{"formula": "MgMn3Ni4", "sg": "Im-3m, cubic", "xc": "r2SCAN meta-GGA", "net magnetic moment [μB/atom]": 1.82}
{"formula": "CsMgP", "sg": "P4/nmm, tetragonal", "xc": "DD-RSH-CAM with spin-orbit coupling", "calculated band gap [eV]": 2.31}